Computed values

Crystal & Space group & Case & Method & Remark & Theoretical band gap E$_g$ [eV] & observed \\
\hline
trigonal ordered Hf$_{0.5}$Zr$_{0.5}$NiAuAl & P$\bar{3}$m1 & 2:2 superlattice & r2SCAN-L & - & 0.0 & - \\
YCo3Ni2 & P6/mmm & - & DFT (r2SCAN) & - & 0.0 & - \\
tetragonal SnS$_2$ (tin disulfide) & I$\bar{4}$2d & - & PBEsol+D3(BJ) & - & 2.0 & SnS2 (2H, P-3m1): band gap = 2.2 eV (indirect) \\
PtCu3 & Pm-3m & - & vdW-DF-cx & - & 0.0 & band gap = 0 eV (ordered L1_2, metallic, no gap) \\
monoclinic ordered HfTiTe$_{1.5}$Se$_{1.5}$ & Pm & 1:1 superlattice & hybrid DFT (HSE06) & - & 0.0 & - \\
Sc2NiPd & P4/mmm & 2 + 2 superlattice & DFT (r2SCAN) & - & 0.0 & - \\
Zr2SnPt & C2/m & 4 + 4 superlattice & hybrid DFT (HSE06) & - & 0.0 & - \\
cubic MnTe (manganese telluride) & Fm$\bar{3}$m & - & TM & not the ground state & 0.0 & MnTe (hexagonal, P63/mmc): optical gap = 1.25 eV (300 K, optical absorption and reflection) \\
orthorhombic ordered SnSbO$_2$I$_{0.5}$Cl$_{0.5}$ & Amm2 & - & B1WC & - & 2.5 & - \\
Ti2ON & P4/mmm & - & hybrid DFT (HSE06) & - & 0.0 & - \\
rhombohedral GaTa$_2$C & R3m & - & DFT (PBEsol) & - & 0.0 & - \\
monoclinic GaAlMgSe$_4$ & P2 & 2:2 superlattice & HSEsol & - & 2.5 & - \\